[rev-vdW-DF2 on r2SCAN+rVV10 geometries] one Mo atom on free-standing monolayer h-BN with a 21.8° tilt boundary of pentagons and heptagons, with N-N bonds (remark: not checked against measurements; a trap on the path costs more to leave; from below, a trap on the path costs more to leave; the highest hop lies on one face, not in the crossing): energy barrier for penetration through the sheet from above, measured from the landing site = 0.68 eV, ΔE‡ for upward passage through the sheet, relative to the landing site on the lower face = 0.67 eV